First-principles data

Pt2AuB2 (I4/mmm); r2SCAN; reflection dip wavelength λ_dip 720 nm; reflectance at the dip 40 %
Ca4MgPd3 (No. 140); r2SCAN; mean imaginary dielectric constant ε₂ due to interband transitions at wavelengths of 800 to 2500 nm 39
MgZn3 (P63/mmc); r2SCAN; V_zz(Mg) -0.41 ×10²¹ V/m²; asymmetry parameter of the electric field gradient at Mg 0.00; magnitude of C_Q(Mg) 1.97 MHz; highest-frequency Mg NQR line 0.592 MHz
MoO(AsO4) (No. 85); r2SCAN+U+rVV10 shifted to the HSE06 gap; zero-frequency electronic refractive index 2.15; ε_∞ 4.61; n at 589 nm 2.24; double refraction at long wavelengths 0.076; 589 nm birefringence 0.062; Abbe number V_d 15
SrCaNi2As2 (P-3m1); r2SCAN; ⟨q_Bader⟩(Sr) 1.39 e; ⟨q_Bader⟩(Ca) 1.43 e; ⟨q_Bader⟩(Ni) -0.32 e; ⟨q_Bader⟩(As) -1.09 e
Bi2ScIrO8 (No. 65); r2SCAN; minimum iridium–oxygen bond distance d_min 1.91 Å; minimum scandium–oxygen bond distance d_min 2.09 Å; minimum bismuth–oxygen bond distance d_min 2.15 Å
Sr2Pt2Si (No. 15); r2SCAN; unscreened Drude plasma frequency ħω_p 2.84 eV; minimum principal-axis bare plasma energy ħω_p,min 1.53 eV; lowest bulk plasmon energy 12.31 eV; total solar absorptance of an opaque surface 48 %; daylight transmission at 10 nm thickness 32 %; spectral width of the hyperbolic regime 0.10 eV
Zn3Fe2(SeO3)6 (No. 14); r2SCAN+U; energy separation to the next valence band of the same spin 0.01 eV